Computed values

Calculations on HgZn3S2Se2 (P3m1) with DFT-PBEsol yield a hole effective mass (harmonic mean over directions) of 0.241 m0, a Voigt–Reuss–Hill shear modulus of 25.33 GPa, an E_Hill of 67.39 GPa, a second-order elastic constant C11 of 99.48 GPa and a second-order elastic constant C12 of 50.97 GPa.
With DFT-PBE, we obtain for TiSi2O6 (C222) ((001)-plane biaxial strain: -0.75%) a hole effective mass (harmonic mean over directions) of 1.987 m0.
With AM05, we obtain for GaAl2PAs2 (Cm) ((001)-plane biaxial strain: -1.5%) a hole effective mass (harmonic mean over directions) of 0.234 m0.
With DFT-PBEsol, we obtain for ZnSiAs2 (I-42d) (on the lattice of CdSiAs2) (remark: doubtful: the gap is so narrow that the bands may be inverted) a hole effective mass (harmonic mean over directions) of 0.054 m0.
Calculations on CdZnTe2 (P3m1) (+1.5% biaxial strain in the (0001) plane, other dimensions held) with DFT-PBE yield a hole effective mass (harmonic mean over directions) of 0.156 m0, a strain energy of 3.403 meV per atom and a mean in-plane normal stress in the tension-positive convention of 1.223 GPa.
Calculations on ZnSiN2 (R3m) with mBJ yield a hole effective mass (harmonic mean over directions) of 0.773 m0.
With DFT (LDA), we obtain for Janus SnSSe (P3m1) (+0.5% biaxial strain in the (0001) plane) a hole effective mass (harmonic mean over directions) of 0.601 m0.
With DFT-PBE, we obtain for W2MoS5Se (Cm) (-2% [010] uniaxial strain) a hole effective mass (harmonic mean over directions) of 0.706 m0.
With DFT-PBE, we obtain for Li4BaN2 (I41/amd) a hole effective mass (harmonic mean over directions) of 1.965 m0.
With PBE+D4, we obtain for Sb2SSeI2 (Pmn21) (-2.4% [010] uniaxial strain) a hole effective mass (harmonic mean over directions) of 0.956 m0.
Calculations on 2H-WTe2 with optB86b-vdW (remark: doubtful) yield a hole effective mass (harmonic mean over directions) of 0.488 m0.
Calculations on ZnGeN2 (R-3m) with PBE+D3(BJ) yield a hole effective mass (harmonic mean over directions) of 0.620 m0, a Voigt–Reuss–Hill shear modulus of 104.8 GPa, an E_Hill of 268.4 GPa, a second-order elastic constant C11 of 442.2 GPa and a second-order elastic constant C12 of 114.0 GPa.
Calculations on CdMg3O4 (Pm) with DFT-PBE yield a hole effective mass (harmonic mean over directions) of 1.238 m0.
With revTPSS, we obtain for Li2HfTeO6 (R3) (remark: doubtful) a hole effective mass (harmonic mean over directions) of 2.378 m0.
With DFT (LDA), we obtain for AsSbSe2Te (R3m) (remark: doubtful: the gap is so narrow that the bands may be inverted) a hole effective mass (harmonic mean over directions) of 0.095 m0.
Calculations on BiAlO3 (R3m) (lattice fixed to that of BiFeO3) with DFT-PBE yield a hole effective mass (harmonic mean over directions) of 1.417 m0.